Crystal & Case & Functional & Remark & Result \\
\hline
α-cristobalite SiO2(101) slab bearing 4.9 single silanols (≡Si-OH) per square nanometer of surface & band of the O-H stretch of OH bonded to Hf (the 2nd highest in wavenumber of 3 such; one mode per cell) at the reacting site before the step Hf-O-H* + GaMe3 → Hf-O-GaMe2* + CH4 (earlier: HfCl4 binds at O-H and loses Cl as HCl, then H2O replaces the grafted group's Cl with OH, releasing HCl (three times)), supercell cross-section 1.6 nm² & PBEsol & such values missed their lab check in r2SCAN+rVV10 & band position (harmonic approximation) 3752 1/cm \\
β-phase Si3N4 (0001) surface with areal densities of 6.0 NH2/nm² and 6.0 NH/nm² & band of the rock of NH2 bonded to Si (mixed with the antisymmetric Si-N stretch of NH bonded to two Si; 2 modes per cell) at the reacting site before the step N-H* + SiH3(NiPr2) → N-SiH3* + HNiPr2, supercell cross-section 1.5 nm² & r²SCAN+rVV10 & such values missed their lab check in r2SCAN+rVV10; less sure, as it couples to atoms that were held & intensity-weighted mean harmonic frequency 887 1/cm; ω_harm (D in place of H) 717 1/cm \\